Calculated properties

| crystal | system | theory | remark | ionization energy averaged over both surfaces [eV] | electron affinity E_vac − EC (avg. of both sides) [eV] | calculated band gap (counting any surface states) [eV] |
|---|---|---|---|---|---|---|
| free-standing (011) slab of monoclinic (P21/c) HfO2 with 8 cation layers | NH-for-O exchange at a coverage of 3 per 37 Å² on each surface | HSE06 on r²SCAN+rVV10 geometries | not checked against measurements; sensitive to the arrangement of H; the k-mesh can miss a band edge | 5.88 | 1.18 | 4.70 |